PET-OMat-S (machine-learned potential) predicts that ordered Zr₂Sn₀.₅Ge₀.₅ (Imma) has a lowest zone-centre optic mode frequency (negative when imaginary) of 71.97 cm⁻¹.